First-principles data

| Crystal | Space group | System | Method | Remark | Closest barium–selenium distance, charge state -2 [Å] | Distance of the Ba atom from the lattice site, charge -2 [Å] |
|---|---|---|---|---|---|---|
| cristobalite-like GeSe2 | I-42d | Ba on Ge's site | HSE06 | this charge state isn't settled | 3.03 | 0.11 |